Formula & Symmetry & System & Theory & Remark & Electron affinity χ [eV] \\
\hline
Zn5S2SeTe2 & R3m & (11-20) surface, 6.0 Å film & DFT-PBEsol & - & 3.53 \\
monoclinic TiCl$_3$ & C2/c & 2D slab, 2L & HSE12s & doubtful: this k-mesh is coarse for a metal & 4.32 \\
tetragonal K$_2$CdSnS$_4$ & I$\bar{4}$2m & (100) surface, 15.4 Å slab & DFT-r2SCAN & - & 3.53 \\
trigonal MgHgTe$_2$ & P3m1 & (11$\bar{2}$0) surface, 6.9 Å slab & TM & - & 3.55 \\